DFT results

elemental silver; PBEsol; lattice constant a: 4.057 Å; density: 10.73 g/cm³; mean distance to the nearest neighbour: 2.869 Å; mean distance from Ag to its 12 nearest neighbours: 2.869 Å; vs lab value: a = 4.09 Å (fcc), density = 10.49 g/cm³ (at STP)
hexagonal ReB2 (P63/mmc); PET-OMAD-S (machine-learned potential) (remark: without LO-TO splitting); highest zone-center phonon: 766 cm⁻¹